According to PBE+D3(BJ), an atomically thin sheet of triclinic SbAsP₂ in P1 (4-layer) (remark: doubtful) has a work function Φ of 3.75 eV. At the GGA-PBEsol level, a (11-20)-oriented surface of rhombohedral Cd₂NF in R-3m (t_film = 3.5 Å) shows a work function Φ of 4.60 eV. According to GGA-PBE, a (11-20)-oriented surface of rhombohedral PbSnSb₂ in R3m (t_film = 8.3 Å) has a work function Φ of 3.69 eV. At the RPBE level, a (11-20)-oriented surface of trigonal Si₂CGe in P3m1 (t_film = 5.2 Å) shows a work function Φ of 4.54 eV. At the LDA level, a (1 0 0)-oriented surface of orthorhombic TiGeSi in Fdd2 (t_film = 6.1 Å) shows a work function Φ of 4.12 eV. According to GGA-PBE, As substituting for Te (next to 3 Sb) in a sheet of BiSbSTe2 (25% As) (remark: doubtful: the k-mesh, or the interpolation on it, may be too coarse) has a work function Φ of 5.04 eV. According to GGA-PBEsol, a (1 0 0)-oriented surface of tetragonal tin monophosphide (t_film = 9.5 Å) has a work function Φ of 4.91 eV. According to GGA-PBEsol, a thin film exposing the (100) face of titanium monosilicide (film thickness ~11 Å) has a work function Φ of 3.91 eV. When Tc (P63/mmc) is measured, the work function is 4.88 eV (polycrystal). According to PBE+rVV10L, the (001) surface of Tc in Fm-3m (7.7 Å film) has a work function Φ of 4.54 eV. At the PBE+D3(BJ) level, an atomically thin sheet of rhombohedral TiSn₂Se₆ in R-3 (2-layer) shows a work function Φ of 5.91 eV. According to PBE+D3(BJ), a sheet of ReWS4 in Pm (1 layer) has a work function Φ of 4.39 eV. At the GGA-PBEsol level, a (11-20)-oriented surface of rhombohedral GaAlN₂ in R-3m (t_film = 7.3 Å) shows a work function Φ of 4.69 eV. According to r²SCAN, the (100) surface of CoNiGeSi in P21 (13.7 Å film) has a work function Φ of 4.81 eV. At the GGA-PBEsol level, the (110) surface of Ta2Nb3CN4 in I4/mmm (8.8 Å film) shows a work function Φ of 3.37 eV. As measured, NiSi (Pnma) has a work function of 4.84 eV. According to LDA, the (001) surface of B20 NiSi in P213 (6.8 Å film) has a work function Φ of 4.77 eV. According to WC, a (1 1 0)-oriented surface of cubic MoTi in Pm-3m (t_film = 4.4 Å) has a work function Φ of 4.08 eV. According to LDA, a thin film exposing the (0001) face of antimony (film thickness ~7 Å) has a work function Φ of 4.69 eV. According to GGA-PBEsol, a (001) film of CaSi (about 10 Å thick, with Sr for the outermost Ca) has a work function Φ of 2.86 eV. In experiments on C (graphene), the work function is 4.92 eV (monolayer, single layer, CVD-grown, wet-transferred, KPFM). At the rev-vdW-DF2 level, an atomically thin sheet of orthorhombic carbon in Fmmm (3-layer) shows a work function Φ of 4.45 eV. Measurements on VO2 (P21/c) find a work function of 4.81 eV. According to r²SCAN, a (1 0 0)-oriented surface of rutile vanadium dioxide in P4₂/mnm (t_film = 11.3 Å) has a work function Φ of 5.98 eV. At the r²SCAN+SOC level, the (010) surface of Pt3Se2Te4 in Cm (7.9 Å film) shows a work function Φ of 4.90 eV. According to GGA-PBE, a (1 1 0)-oriented surface of tetragonal Ti₂TaWN₂ in P4mm (t_film = 6.5 Å) has a work function Φ of 3.68 eV. According to vdW-DF-cx, a (0 1 0)-oriented surface of monoclinic NaY₂ScS₄ in C2/m (t_film = 3.9 Å) has a work function Φ of 2.29 eV. According to GGA-PBE, a (1 0 0)-oriented surface of tetragonal TiNbO₄ in I-4m2 (t_film = 5.9 Å) has a work function Φ of 3.71 eV.